{"formula": "LiAlS2", "sg": "Pna21", "xc": "r2SCAN", "lattice contribution to the thermal conductivity at room temperature, maximized over direction (Boltzmann equation, r2SCAN functional) [W/(m·K)]": 18.48}
{"formula": "lanthanum tin oxide La2SnO5", "sg": "P21/c, no. 14", "xc": "r2SCAN", "lattice contribution to the thermal conductivity at room temperature, maximized over direction (Boltzmann equation, r2SCAN functional) [W/(m·K)]": 3.22}
{"formula": "indium aluminum antimonide InAlSb2", "sg": "P-4m2, no. 115", "xc": "r2SCAN", "lattice contribution to the thermal conductivity at room temperature, maximized over direction (Boltzmann equation, r2SCAN functional) [W/(m·K)]": 18.45, "relative increase in r²SCAN κ_lat at room temperature on removing phonon-isotope scattering [%]": 0.82}
{"formula": "cadmium beryllium telluride CdBe4Te5", "sg": "I-4, no. 82", "case": "temperature: 300", "xc": "r2SCAN+rVV10", "lattice contribution to the thermal conductivity at room temperature, maximized over direction (Boltzmann equation, r2SCAN functional) [W/(m·K)]": 11.95, "isotope-pure κph at room temperature, averaged over directions (BTE, r2SCAN) [W/(m·K)]": 12.62, "four-phonon (4ph) share of scattering among the phonons responsible for heat transport at room temperature from the Peierls–Boltzmann equation in r2SCAN [%]": 7.0, "phonon mean-free-path at a normalised accumulated thermal conductivity of 0.5 at room temperature (Peierls–Boltzmann equation, r²SCAN) [nm]": 184.1, "aa component of the lattice thermal conductivity tensor at room temperature (BTE with r2SCAN force constants) [W/(m·K)]": 11.95, "b-axis κl at room temperature obtained by solving the BTE with the r²SCAN functional [W/(m·K)]": 11.95}